Calculated properties

In experiments on Al2TiO5 (Cmcm), the refractive index is 2.025 (at 589 nm, least principal value). We ran r2SCAN+D3(BJ)-ATM on β-Al2TiO5 (Cmcm) and found that its relative permittivity ε_r (electronic contribution, averaged over directions) is 3.851 and its long-wavelength refractive index n_∞ averaged over polarisation directions is 1.962.

We ran DFT-r2SCAN on MgZnSi2As4 (Pc) and found that its relative permittivity ε_r (electronic contribution, averaged over directions) is 9.675 and its long-wavelength refractive index n_∞ averaged over polarisation directions is 3.111.

When Sb2Te5 (Fdd2, no. 43) is calculated with DFT-r2SCAN (remark: doubtful), the relative permittivity ε_r (electronic contribution, averaged over directions) is 11.02 and the long-wavelength refractive index n_∞ averaged over polarisation directions is 3.319.

When NaLuPo2 (R-3m, no. 166) is calculated with DFT-PBEsol (remark: doubtful), the relative permittivity ε_r (electronic contribution, averaged over directions) is 9.513 and the long-wavelength refractive index n_∞ averaged over polarisation directions is 3.084.